Relaxed structures from a DFT study of these cases:
- an N vacancy with added 2 H near the interface of Al2O3 on GaN(0001)
- an N vacancy near the interface of Al2O3 on GaN(0001)

They can include metastable forms and reference structures, such as a clean host or a free molecule. Learned potentials proposed many of the starting structures, and made any amorphous part.

A periodic cell (Al52Ga75H6N74O79, charge +3), relaxed in r2SCAN:
286
Lattice="11.4785 0 0 -0.4415 11.47 0 -0.3313 -0.3754 23.6772" pbc="T T T"
N 2.531 4.011 0.047
N 7.877 5.511 0.049
N 0.801 10.104 0.05
N 8.753 2.479 0.119
N 6.555 0.192 0.237
N 0.344 1.708 0.195
N 10.962 4.797 0.18
N 4.767 6.281 0.199
N 6.98 8.571 0.157
N 3.926 9.379 0.221
N 1.698 7.076 0.255
N 10.06 7.85 0.272
N 9.173 10.918 0.266
Ga 5.175 1.498 0.682
Ga 2.167 2.211 0.698
Ga 7.366 3.757 0.693
Ga 4.317 4.476 0.741
Ga 10.483 3.015 0.799
Ga 1.252 5.256 0.805
Ga 9.581 6.034 0.82
Ga 6.576 6.772 0.787
Ga 3.493 7.588 0.833
Ga 0.352 8.371 0.832
Ga 5.695 9.85 0.835
Ga 2.557 10.645 0.751
Ga 10.975 11.36 0.801
Ga 8.313 0.75 0.853
Ga 8.703 9.112 0.874
N 5.196 1.472 2.67
N 2.116 2.232 2.671
N 10.507 2.999 2.742
N 7.404 3.762 2.688
N 4.315 4.51 2.701
N 1.239 5.29 2.745
N 6.549 6.816 2.741
N 2.547 10.656 2.709
N 10.958 11.409 2.745
N 8.299 0.722 2.782
N 9.616 6.05 2.761
N 3.449 7.589 2.767
N 0.359 8.36 2.769
N 8.733 9.124 2.801
N 5.67 9.885 2.765
Ga 3.44 0.972 3.332
Ga 5.646 3.247 3.332
Ga 2.561 4.004 3.347
Ga 4.781 6.29 3.337
Ga 3.887 9.395 3.343
Ga 6.518 0.214 3.362
Ga 0.362 1.73 3.362
Ga 8.729 2.514 3.375
Ga 10.945 4.785 3.375
Ga 7.851 5.531 3.375
Ga 1.68 7.074 3.379
Ga 10.06 7.836 3.383
Ga 6.97 8.598 3.407
Ga 0.801 10.146 3.386
Ga 9.185 10.913 3.396
N 6.521 0.217 5.317
N 3.429 0.983 5.301
N 0.347 1.742 5.335
N 8.734 2.51 5.337
N 5.643 3.269 5.301
N 2.549 4.024 5.309
N 10.934 4.798 5.332
N 7.859 5.559 5.336
N 4.782 6.31 5.291
N 1.671 7.083 5.336
N 10.056 7.845 5.337
N 3.886 9.41 5.29
N 0.785 10.155 5.34
N 6.971 8.62 5.36
N 9.182 10.914 5.356
Ga 8.284 0.72 5.945
Ga 5.197 1.489 5.926
Ga 4.313 4.542 5.923
Ga 1.22 5.286 5.935
Ga 3.473 7.613 5.857
Ga 0.333 8.367 5.933
Ga 2.56 10.666 5.926
Ga 11.385 -0.04 5.971
Ga 2.115 2.253 5.954
Ga 10.498 3.023 5.961
Ga 7.403 3.783 5.95
Ga 9.617 6.071 5.982
Ga 6.533 6.83 5.957
Ga 8.746 9.12 5.974
Ga 5.643 9.907 5.951
N 3.488 7.634 7.785
N 8.274 0.715 7.91
N 5.185 1.501 7.882
N 2.108 2.276 7.939
N 10.493 3.043 7.939
N 7.399 3.798 7.912
N 4.292 4.568 7.892
N 1.2 5.303 7.915
N 6.532 6.853 7.924
N 0.338 8.365 7.903
N 8.765 9.116 7.943
N 5.637 9.918 7.92
N 2.553 10.667 7.886
N -0.093 -0.039 7.964
N 9.614 6.09 7.959
Ga 1.72 7.107 8.307
Ga 6.497 0.239 8.543
Ga 3.435 0.973 8.507
Ga 0.337 1.772 8.518
Ga 8.714 2.501 8.51
Ga 5.618 3.287 8.484
Ga 4.751 6.357 8.482
Ga 6.978 8.65 8.528
Ga 3.867 9.387 8.503
Ga 0.814 10.125 8.511
Ga 9.144 10.91 8.528
Ga 2.541 4.075 8.557
Ga 10.917 4.829 8.607
Ga 7.845 5.581 8.562
Ga 10.086 7.849 8.63
H 2.045 7.164 9.859
N 8.682 2.484 10.45
N 5.588 3.304 10.434
N 6.439 0.254 10.515
N 3.413 0.963 10.466
N 0.319 1.764 10.547
N 7.789 5.595 10.546
N 4.68 6.391 10.457
N 6.97 8.692 10.481
N 3.789 9.349 10.488
N 0.813 10.113 10.495
N 9.152 10.916 10.525
N 2.522 4.117 10.567
N 10.851 4.826 10.619
N 10.091 7.842 10.629
Ga -0.101 -0.069 10.839
Ga 2.137 2.264 11.047
Ga 7.364 3.772 11.018
Ga 3.279 7.574 11.033
Ga 5.13 1.557 11.109
Ga 10.39 2.999 11.108
Ga 4.338 4.604 11.06
Ga 6.458 6.909 11.065
Ga 5.59 9.915 11.063
Ga 2.546 10.673 11.14
Ga 8.225 0.72 11.186
Ga 8.729 9.146 11.19
Ga 9.515 6.089 11.312
Ga 1.095 5.192 11.396
Ga 0.215 8.522 11.488
O 1.445 7.057 11.855
H 8.205 0.609 12.72
O 7.28 3.372 12.837
O 2.039 1.884 12.876
O 4.73 2.007 12.942
O 4.772 4.794 12.923
O 6.51 7.291 12.874
O 5.351 9.917 12.899
O 10.249 2.668 13.006
O 0.954 4.209 12.969
O 3.766 7.497 13.041
O 8.943 8.918 13.032
O 0.032 9.588 13.041
O 2.605 10.656 13.066
O 9.136 6.143 13.198
H 2.985 7.925 13.433
Al 0.468 2.347 13.585
Al 5.654 3.363 13.729
Al 8.075 7.542 13.733
Al 8.652 2.881 13.89
Al 5.393 8.354 13.901
Al 4.185 10.764 13.97
Al 3.297 2.037 14.131
Al 4.073 5.933 14.058
O 0.152 0.625 14.199
Al 1.135 10.832 14.196
Al 10.356 9.139 14.345
Al 1.192 4.671 14.596
O 8.572 1.335 14.825
O 2.504 5.809 14.916
O 6.956 8.572 14.894
O 5.395 0.534 14.968
O 4.12 3.471 14.977
Al 9.506 5.741 14.994
O 4.307 9.359 15.021
O 8.981 4.045 15.12
O 5.088 6.822 15.117
O 2.941 0.609 15.201
Al 10.132 0.557 15.209
O 1.283 2.929 15.155
O 6.668 2.994 15.192
O 9.676 7.663 15.196
O -0.23 5.298 15.285
O 9.352 10.317 15.294
O 0.59 9.646 15.415
Al 6.919 1.176 15.59
O 7.547 5.981 15.601
Al 7.869 9.655 15.988
Al 7.49 4.253 16.243
Al 6.5 7.289 16.21
Al 4.393 0.812 16.548
O 7.028 11.05 16.501
O 10.632 1.582 16.569
Al 2.402 6.494 16.603
Al 4.315 3.907 16.733
O 2.629 8.208 16.744
Al 4.087 9.147 16.73
Al 0.859 2.192 16.787
Al 0.902 8.888 16.996
Al -0.206 5.315 17.09
O 9.603 5.92 17.057
O 0.729 6.806 17.136
O 7.89 8.303 17.137
O 6.066 1.467 17.195
Al 9.531 7.688 17.191
O 3.719 2.349 17.323
O 5.917 4.516 17.326
O 5.319 8.022 17.395
O 0.392 3.723 17.529
O 3.175 5.159 17.464
O 10.658 8.983 17.536
O 3.98 10.742 17.49
O 8.569 3.792 17.705
Al 9.593 2.387 17.831
Al 7.078 0.37 18.044
O 1.527 1.345 18.163
O 8.591 1.086 18.485
O 1.554 9.765 18.506
Al 9.017 5.354 18.738
Al 3.385 2.308 19.092
O 9.662 7.268 19.113
Al 5.088 7.667 19.122
Al 1.561 -0.082 19.227
Al 5.898 4.629 19.175
O 10.808 5.054 19.199
O 10.561 2.246 19.326
Al 10.259 9.331 19.252
O 5.912 10.838 19.279
Al 0.353 3.489 19.411
Al 2.959 5.304 19.449
O 4.671 5.991 19.412
O 3.763 8.805 19.436
O 8.672 10.169 19.393
Al 4.112 10.636 19.416
O -0.614 11.042 19.375
O 2.191 3.632 19.497
O 1.714 6.622 19.544
Al 9.864 0.526 19.638
O 3.424 0.569 19.612
O 4.866 3.257 19.668
O 7.526 5.18 19.695
Al 1.974 8.426 19.724
Al -0.177 6.701 19.854
Al 7.109 9.722 19.898
O 6.522 8.12 19.952
O 0.144 8.492 20.138
O 1.621 -0.3 21.153
O 6.76 2.096 21.325
O 0.488 3.65 21.293
O 3.08 5.139 21.339
O 9.324 0.682 21.362
O 4.01 10.61 21.353
O 3.435 2.274 21.523
O 10.744 6.264 21.53
O 2.068 8.645 21.525
Al 5.275 2.947 21.595
O 8.982 3.877 21.568
O 5.818 4.776 21.555
Al 3.192 0.446 21.707
Al 7.602 5.139 21.692
O 8.014 6.92 21.724
O 4.846 7.641 21.743
O 10.019 9.277 21.703
O 7.238 9.788 21.66
Al 2.237 3.636 21.822
Al 0.503 9.597 21.802
Al 8.358 2.157 21.918
Al 6.645 8.087 21.906
Al 10.6 4.512 22.018
Al 4.503 5.9 22.029
Al 9.624 7.528 22.123
Al 3.692 9.002 22.057
Al 8.773 10.517 22.122
H 6.259 -0.216 22.893
H -0.018 1.313 22.851
H 1.383 6.731 22.912
N 5.278 2.876 23.65
N 3.108 0.526 23.66

A periodic cell (Al52Ga75H6N74O79, charge +3), relaxed in r2SCAN:
286
Lattice="11.4785 0 0 -0.4415 11.47 0 -0.3313 -0.3754 23.6772" pbc="T T T"
N 7.87 5.513 0.048
N 8.749 2.476 0.119
N 2.533 4.016 0.074
N 0.805 10.099 0.058
N 6.55 0.185 0.239
N 0.344 1.703 0.197
N 10.96 4.803 0.166
N 4.762 6.278 0.195
N 6.973 8.571 0.161
N 3.915 9.37 0.215
N 1.693 7.072 0.272
N 10.05 7.854 0.307
N 9.168 10.919 0.277
Ga 5.173 1.494 0.672
Ga 2.167 2.206 0.697
Ga 7.364 3.755 0.683
Ga 4.322 4.474 0.746
Ga 10.482 3.018 0.783
Ga 1.241 5.253 0.814
Ga 9.577 6.027 0.818
Ga 6.571 6.769 0.783
Ga 3.489 7.581 0.835
Ga 0.35 8.367 0.844
Ga 5.683 9.842 0.833
Ga 2.556 10.639 0.752
Ga 10.975 11.353 0.801
Ga 8.308 0.748 0.853
Ga 8.692 9.114 0.884
N 5.198 1.452 2.666
N 2.12 2.209 2.674
N 10.508 2.981 2.735
N 7.407 3.742 2.685
N 4.319 4.494 2.714
N 6.546 6.799 2.746
N 2.551 10.632 2.718
N 10.959 11.387 2.748
N 8.298 0.704 2.784
N 1.238 5.271 2.765
N 9.617 6.029 2.767
N 3.446 7.567 2.78
N 0.362 8.337 2.789
N 8.73 9.108 2.812
N 5.663 9.864 2.771
Ga 3.445 0.948 3.33
Ga 5.654 3.221 3.326
Ga 2.565 3.977 3.345
Ga 4.782 6.273 3.344
Ga 6.519 0.195 3.361
Ga 0.362 1.708 3.354
Ga 8.732 2.494 3.371
Ga 10.941 4.759 3.377
Ga 7.85 5.508 3.369
Ga 1.681 7.051 3.393
Ga 10.056 7.816 3.381
Ga 6.968 8.58 3.409
Ga 3.886 9.37 3.356
Ga 0.804 10.128 3.389
Ga 9.185 10.896 3.398
N 6.529 0.183 5.318
N 3.438 0.938 5.3
N 0.352 1.702 5.324
N 8.743 2.473 5.337
N 5.658 3.227 5.295
N 2.559 3.974 5.317
N 10.936 4.755 5.346
N 7.864 5.521 5.333
N 4.784 6.281 5.31
N 10.055 7.813 5.344
N 3.887 9.363 5.318
N 0.79 10.119 5.346
N 1.673 7.042 5.384
N 6.976 8.59 5.364
N 9.186 10.882 5.358
Ga 5.204 1.45 5.93
Ga 4.333 4.494 5.912
Ga 1.224 5.219 5.922
Ga 3.482 7.573 5.885
Ga 0.322 8.346 5.927
Ga 2.562 10.631 5.94
Ga 11.387 -0.074 5.974
Ga 8.29 0.685 5.955
Ga 2.116 2.192 5.953
Ga 10.505 2.968 5.968
Ga 7.414 3.743 5.952
Ga 9.617 6.037 5.978
Ga 6.548 6.798 5.952
Ga 8.748 9.096 5.983
Ga 5.652 9.878 5.954
N -0.08 -0.098 7.947
N 8.29 0.669 7.921
N 5.195 1.448 7.884
N 2.108 2.189 7.931
N 10.516 2.969 7.945
N 7.42 3.749 7.916
N 4.327 4.503 7.869
N 6.55 6.814 7.912
N 3.462 7.561 7.883
N 0.341 8.313 7.936
N 5.641 9.879 7.917
N 2.554 10.612 7.895
N 1.22 5.227 7.955
N 9.624 6.048 7.955
N 8.775 9.081 7.956
Ga 1.687 7.033 8.154
Ga 3.453 0.914 8.529
Ga 8.733 2.451 8.529
Ga 5.646 3.222 8.497
Ga 2.597 3.962 8.514
Ga 4.791 6.276 8.477
Ga 6.979 8.615 8.525
Ga 3.878 9.355 8.512
Ga 0.812 10.091 8.544
Ga 6.514 0.201 8.561
Ga 0.343 1.68 8.572
Ga 10.9 4.758 8.582
Ga 7.855 5.533 8.563
Ga 10.079 7.805 8.639
Ga 9.178 10.879 8.561
N 5.631 3.233 10.438
N 4.788 6.287 10.413
N 6.472 0.241 10.528
N 3.444 0.875 10.485
N 8.724 2.452 10.471
N 2.628 3.933 10.482
N 7.833 5.544 10.543
N 6.955 8.66 10.472
N 3.831 9.31 10.462
N 0.828 10.048 10.493
N 9.183 10.884 10.531
N 0.329 1.661 10.595
N 10.879 4.777 10.574
N 10.09 7.804 10.645
H 1.961 6.678 10.824
Ga 7.388 3.722 11.037
Ga -0.093 -0.16 11.136
Ga 2.157 2.139 11.083
Ga 10.433 2.941 11.141
Ga 4.39 4.527 11.074
Ga 1.211 5.002 11.121
Ga 6.521 6.857 11.088
Ga 3.597 7.56 11.131
Ga 5.611 9.925 11.098
Ga 8.258 0.687 11.2
Ga 5.138 1.515 11.184
Ga 8.688 9.137 11.155
Ga 2.561 10.589 11.151
Ga 9.537 6.043 11.325
Ga 0.045 8.66 11.573
H 8.293 0.598 12.737
O 1.975 2.062 12.913
O 7.273 3.357 12.854
O 1.071 4.536 12.889
O 4.782 4.789 12.911
O 6.504 7.363 12.859
O 3.792 7.505 12.946
O 5.25 10.018 12.898
O -0.232 10.102 12.873
O 4.672 1.995 12.984
O 8.958 8.95 12.993
O 2.504 10.657 13.03
O 10.305 2.854 13.058
O 0.77 7.49 13.051
O 9.069 6.179 13.176
H 1.527 8.01 13.387
Al 8.043 7.63 13.725
Al 0.497 2.611 13.758
Al 5.612 3.344 13.763
Al 8.658 2.942 13.913
Al 5.261 8.422 13.859
Al 0.948 5.867 13.961
Al 4.066 6.041 13.95
Al 4.06 10.909 14.022
Al 1.103 11.016 14.178
O 0.15 0.793 14.283
Al 3.095 2.224 14.312
Al 10.317 9.265 14.302
O 8.6 1.397 14.83
O 2.477 6.029 14.805
O 6.914 8.641 14.873
O 5.465 0.565 15.023
O 4.155 3.55 14.996
O -0.309 5.392 15.016
Al 9.384 5.796 14.972
O 4.264 9.454 15.024
O 3.031 0.545 15.1
O 5.056 6.875 15.098
O 9.61 7.739 15.148
O 6.676 3.025 15.214
O 8.965 4.087 15.16
O 0.554 9.623 15.233
Al 10.145 0.637 15.255
O 1.49 2.816 15.252
O 9.336 10.394 15.287
Al 6.968 1.222 15.624
O 7.534 6.019 15.631
Al 7.859 9.694 15.977
Al 6.465 7.345 16.174
Al 7.465 4.277 16.28
Al 2.476 6.549 16.517
O 7.086 11.105 16.546
Al 4.504 0.859 16.576
O 10.638 1.638 16.631
Al 4.318 3.963 16.73
Al 4.091 9.216 16.724
Al 0.867 2.277 16.828
Al -0.136 5.337 16.775
O 2.637 8.271 16.752
O 0.764 6.824 16.925
Al 0.907 8.903 16.893
O 9.688 5.924 17.015
O 7.886 8.335 17.12
O 6.129 1.522 17.246
Al 9.522 7.695 17.158
O 3.757 2.371 17.293
O 5.914 4.552 17.35
O 3.186 5.218 17.421
O 5.309 8.069 17.387
O 0.295 3.818 17.52
O 10.674 8.99 17.459
O 4.012 10.797 17.52
O 8.562 3.834 17.726
Al 9.61 2.45 17.881
Al 7.119 0.407 18.089
O 1.576 1.439 18.208
O 1.528 9.806 18.445
O 8.613 1.142 18.542
Al 9.047 5.368 18.733
Al 3.324 2.328 19.044
O 9.665 7.278 19.057
Al 5.074 7.698 19.109
Al 1.578 -0.048 19.214
Al 5.886 4.654 19.197
Al 10.292 9.382 19.166
O 5.94 10.855 19.303
O -0.6 11.089 19.308
O 10.594 2.275 19.36
Al 0.33 3.567 19.439
O 2.167 3.696 19.443
O 10.717 5.032 19.412
Al 2.93 5.351 19.419
O 4.647 6.024 19.413
O 3.749 8.84 19.435
O 8.701 10.18 19.395
Al 4.135 10.668 19.434
O 1.664 6.66 19.471
O 3.425 0.591 19.628
Al 9.893 0.565 19.657
O 4.831 3.276 19.665
O 7.529 5.207 19.698
Al 1.947 8.466 19.676
Al -0.213 6.721 19.864
Al 7.137 9.719 19.891
O 6.511 8.131 19.95
O 0.118 8.535 20.105
O 1.607 -0.293 21.143
O 6.756 2.111 21.32
O 0.512 3.664 21.325
O 3.051 5.175 21.331
O 9.339 0.693 21.377
O 4.004 10.624 21.364
O 3.414 2.297 21.54
O 5.808 4.789 21.538
O 2.05 8.648 21.495
Al 5.259 2.954 21.567
O 8.976 3.89 21.586
O 10.775 6.337 21.583
Al 3.179 0.462 21.698
Al 7.601 5.152 21.67
O 8.021 6.937 21.732
O 4.841 7.653 21.746
O 7.257 9.787 21.657
O 10.036 9.294 21.75
Al 0.491 9.599 21.797
Al 8.356 2.17 21.916
Al 2.24 3.663 21.853
Al 6.641 8.096 21.903
Al 10.603 4.551 21.983
Al 4.489 5.913 22.017
Al 3.672 9.005 22.042
Al 8.781 10.526 22.131
Al 9.621 7.557 22.159
H 6.256 -0.228 22.895
H -0.014 1.309 22.853
H 1.366 6.724 22.929
N 5.274 2.874 23.647
N 3.102 0.523 23.661

A periodic cell (Al52Ga75H6N74O79, charge +2, net moment 1 μB), relaxed in r2SCAN:
286
Lattice="11.4785 0 0 -0.4415 11.47 0 -0.3313 -0.3754 23.6772" pbc="T T T"
N 7.865 5.515 0.043
N 8.743 2.475 0.116
N 2.533 4.019 0.074
N 10.954 4.805 0.149
N 0.803 10.101 0.054
N 6.545 0.187 0.237
N 0.34 1.705 0.191
N 4.759 6.279 0.188
N 6.969 8.573 0.16
N 3.912 9.372 0.207
N 1.688 7.075 0.264
N 10.045 7.856 0.307
N 9.163 10.92 0.278
Ga 5.169 1.498 0.675
Ga 2.163 2.209 0.695
Ga 7.36 3.759 0.682
Ga 4.318 4.479 0.749
Ga 10.477 3.023 0.775
Ga 1.232 5.255 0.805
Ga 9.573 6.028 0.813
Ga 6.565 6.771 0.784
Ga 3.484 7.583 0.829
Ga 0.346 8.37 0.843
Ga 5.676 9.845 0.834
Ga 2.554 10.64 0.751
Ga 10.971 11.355 0.8
Ga 8.302 0.75 0.854
Ga 8.687 9.115 0.887
N 5.188 1.463 2.664
N 2.11 2.216 2.667
N 10.495 2.988 2.724
N 7.395 3.752 2.681
N 4.31 4.506 2.712
N 6.532 6.809 2.743
N 2.542 10.639 2.715
N 10.949 11.392 2.743
N 8.285 0.712 2.782
N 1.224 5.276 2.751
N 9.602 6.038 2.76
N 3.435 7.577 2.766
N 0.351 8.347 2.78
N 8.718 9.116 2.811
N 5.651 9.873 2.771
Ga 3.435 0.956 3.33
Ga 0.349 1.716 3.347
Ga 5.641 3.234 3.331
Ga 2.553 3.987 3.342
Ga 6.506 0.204 3.366
Ga 8.718 2.503 3.37
Ga 10.927 4.767 3.371
Ga 7.835 5.52 3.372
Ga 4.766 6.289 3.351
Ga 1.67 7.059 3.385
Ga 10.047 7.825 3.382
Ga 6.956 8.588 3.413
Ga 3.873 9.374 3.364
Ga 0.794 10.133 3.392
Ga 9.173 10.904 3.399
N 6.509 0.201 5.319
N 3.425 0.954 5.293
N 0.333 1.713 5.31
N 8.72 2.488 5.333
N 5.64 3.247 5.296
N 2.543 3.989 5.305
N 10.908 4.765 5.33
N 7.836 5.542 5.333
N 4.756 6.309 5.311
N 1.653 7.051 5.348
N 10.043 7.828 5.338
N 3.868 9.371 5.321
N 0.777 10.128 5.342
N 6.96 8.606 5.363
N 9.168 10.897 5.353
Ga 5.185 1.471 5.938
Ga 2.095 2.207 5.941
Ga 4.316 4.522 5.911
Ga 1.201 5.242 5.911
Ga 3.434 7.585 5.917
Ga 0.32 8.343 5.94
Ga 2.548 10.647 5.943
Ga 11.373 -0.064 5.971
Ga 8.273 0.7 5.962
Ga 10.487 2.977 5.958
Ga 7.396 3.762 5.959
Ga 9.595 6.054 5.971
Ga 6.517 6.819 5.965
Ga 8.735 9.108 5.986
Ga 5.633 9.893 5.959
N -0.1 -0.082 7.934
N 8.27 0.69 7.925
N 5.172 1.486 7.893
N 2.079 2.202 7.912
N 10.486 2.964 7.932
N 7.397 3.777 7.921
N 4.309 4.548 7.865
N 1.174 5.216 7.889
N 9.589 6.069 7.941
N 6.507 6.847 7.924
N 3.398 7.591 7.897
N 0.328 8.325 7.916
N 8.758 9.102 7.95
N 5.627 9.909 7.913
N 2.543 10.648 7.891
Ga 1.634 7.019 8.321
Ga 3.426 0.95 8.534
Ga 8.705 2.472 8.539
Ga 5.619 3.267 8.51
Ga 2.573 3.98 8.461
Ga 10.847 4.755 8.54
Ga 4.736 6.335 8.514
Ga 6.964 8.648 8.536
Ga 3.862 9.385 8.523
Ga 0.797 10.103 8.531
Ga 6.491 0.233 8.568
Ga 0.322 1.686 8.577
Ga 7.819 5.571 8.57
Ga 10.072 7.829 8.64
Ga 9.165 10.897 8.569
H 1.485 6.721 10.128
N 2.579 4.02 10.427
N 6.463 0.32 10.536
N 3.401 0.984 10.5
N 8.707 2.499 10.482
N 5.593 3.316 10.454
N 7.79 5.603 10.542
N 4.678 6.41 10.451
N 6.968 8.71 10.478
N 3.884 9.451 10.457
N 0.833 10.104 10.458
N 9.175 10.914 10.531
N 0.31 1.674 10.61
N 10.82 4.774 10.563
N 10.14 7.835 10.617
Ga 1.161 5.229 10.774
Ga 7.369 3.78 11.045
Ga 2.101 2.251 11.066
Ga 10.431 2.959 11.146
Ga 4.339 4.628 11.072
Ga 6.457 6.923 11.086
Ga 8.74 9.139 11.143
Ga 5.638 9.992 11.106
Ga 2.553 10.665 11.114
Ga -0.092 -0.178 11.166
Ga 8.258 0.725 11.195
Ga 5.109 1.586 11.183
Ga 3.458 7.751 11.224
Ga 9.521 6.102 11.311
Ga 0.236 8.608 11.577
O 1.468 5.313 12.624
H 8.31 0.658 12.733
O -0.177 10.222 12.838
O 1.897 2.56 12.931
O 7.262 3.369 12.859
H 1.826 4.434 12.86
O 4.735 4.817 12.931
O 6.518 7.384 12.865
O 5.304 10.071 12.917
O 4.618 2.041 12.998
O 3.896 7.599 12.995
O 8.993 8.92 12.97
O 2.534 10.776 12.997
O 10.343 2.881 13.089
O 9.01 6.127 13.161
O 0.178 7.726 13.272
Al 8.065 7.621 13.703
Al 5.6 3.374 13.771
Al 0.402 2.448 13.915
Al 8.646 2.922 13.921
Al 4.064 6.123 13.95
Al 5.305 8.465 13.865
Al 0.907 6.314 13.993
Al 4.08 10.938 14.007
Al 1.107 10.93 14.135
Al 10.479 9.055 14.165
O 0.179 0.743 14.324
Al 3.089 2.276 14.319
O 8.645 1.36 14.826
O 2.479 6.12 14.811
O -0.244 5.333 14.88
Al 9.409 5.755 14.926
O 6.945 8.622 14.88
O 5.495 0.57 15.011
O 4.162 3.561 15.028
O 4.278 9.484 15.029
O 3.053 0.598 15.082
O 5.073 6.867 15.148
O 6.707 3.006 15.202
O 8.998 4.052 15.173
O 9.605 7.654 15.151
O 9.436 10.269 15.226
Al 10.152 0.515 15.277
O 1.465 2.787 15.317
O 0.635 9.621 15.258
Al 7.006 1.194 15.609
O 7.549 5.976 15.679
Al 7.95 9.645 15.948
Al 6.497 7.331 16.184
Al 7.483 4.253 16.295
Al 2.522 6.554 16.522
O 7.175 11.075 16.519
Al 4.524 0.862 16.558
O 10.648 1.566 16.64
Al -0.078 5.277 16.654
Al 4.122 9.218 16.721
Al 4.333 3.957 16.755
O 0.791 6.785 16.832
O 2.675 8.263 16.83
Al 0.859 2.234 16.881
Al 0.949 8.915 16.89
O 9.768 5.862 16.996
Al 9.566 7.637 17.114
O 7.935 8.308 17.122
O 6.171 1.482 17.23
O 3.786 2.358 17.316
O 5.929 4.515 17.372
O 3.194 5.205 17.432
O 5.35 8.09 17.401
O 0.266 3.791 17.524
O 10.715 8.939 17.452
O 4.024 10.801 17.517
O 8.575 3.804 17.735
Al 9.624 2.422 17.879
Al 7.156 0.356 18.061
O 1.594 1.433 18.253
O 8.626 1.118 18.548
O 1.542 9.808 18.462
Al 9.081 5.34 18.72
O 9.683 7.227 19.033
Al 3.335 2.317 19.06
Al 5.084 7.694 19.108
Al 10.307 9.362 19.138
Al 1.59 -0.062 19.24
Al 5.9 4.646 19.21
O 5.96 10.824 19.285
O -0.591 11.07 19.299
O 10.609 2.245 19.36
O 2.169 3.692 19.439
Al 2.935 5.344 19.411
O 4.654 6.02 19.411
O 1.66 6.652 19.449
O 8.718 10.152 19.387
Al 4.151 10.662 19.43
Al 0.334 3.548 19.451
O 10.711 4.99 19.483
O 3.761 8.835 19.454
O 3.444 0.58 19.645
Al 9.904 0.542 19.659
O 4.835 3.272 19.68
O 7.55 5.194 19.694
Al 1.953 8.456 19.671
Al -0.212 6.7 19.863
Al 7.155 9.691 19.883
O 6.521 8.107 19.959
O 0.116 8.52 20.103
O 1.611 -0.299 21.149
O 6.752 2.098 21.325
O 0.521 3.636 21.337
O 3.051 5.172 21.326
O 9.341 0.682 21.376
O 4.018 10.619 21.37
O 3.414 2.293 21.538
O 5.815 4.789 21.529
O 2.051 8.641 21.49
Al 5.262 2.95 21.571
O 8.973 3.877 21.588
O 10.789 6.343 21.593
O 7.265 9.777 21.649
Al 3.19 0.456 21.699
Al 7.61 5.149 21.662
O 8.03 6.934 21.733
O 4.844 7.648 21.748
O 10.041 9.291 21.757
Al 0.49 9.59 21.796
Al 8.354 2.162 21.915
Al 2.244 3.659 21.858
Al 6.645 8.089 21.906
Al 10.605 4.547 21.957
Al 4.492 5.909 22.011
Al 3.675 9 22.035
Al 8.783 10.519 22.134
Al 9.628 7.556 22.162
H -0.016 1.311 22.847
H 6.248 -0.226 22.893
H 1.357 6.729 22.921
N 5.27 2.879 23.644
N 3.101 0.524 23.659
